Simulation summary

Task: estimate the r2SCAN result for a neutral Sc interstitial (Sc_i) in InScY6N8 [P2/m, #10] (32-atom cell, from the pure elements).
Answer: formation energy 5.14 eV

Task: estimate the HSE06 result for a neutral Si vacancy (site 4 of 6) in Si11C [P-4m2] (48-atom cell, Si-rich) (remark: doubtful: it includes the strain energy of another functional's geometry).
Answer: formation energy 3.61 eV